Calculated properties

Crystal	Symmetry	System	Method	Remark	Result
AlMo3	Pm-3n	Si dissolved, rich limits from the elemental reference phases or the onset of spontaneous vacancy formation, neglecting secondary compound phases	r²SCAN	this method missed its lab check; this route is in doubt	equilibrium activation energy Q for diffusion via Mo vacancies in the Mo-rich limit, measured from its lowest-energy site 7.35 eV; Al-rich equilibrium activation enthalpy of diffusion via V_Mo, with its most stable site as the zero of energy 5.64 eV
MoP	P-6m2	In dissolved, rich limits from the elemental reference phases or the onset of spontaneous vacancy formation, neglecting secondary compound phases	RPBE on r²SCAN geometries	the same calculation in r2SCAN missed its lab check; this route is in doubt	equilibrium activation energy Q for diffusion via Mo vacancies in the Mo-rich limit, measured from its lowest-energy site 7.35 eV; P-rich equilibrium activation enthalpy of diffusion via V_Mo, with its most stable site as the zero of energy 4.22 eV
Mo3Si	Pm-3n	dissolved Os, rich limits set by the pure elements or spontaneous vacancies, ignoring other compounds	r²SCAN	this method missed its lab check; this route is in doubt	equilibrium activation energy Q for diffusion via Mo vacancies in the Mo-rich limit, measured from its lowest-energy site 5.16 eV; Si-rich equilibrium activation enthalpy of diffusion via V_Mo, with its most stable site as the zero of energy 4.38 eV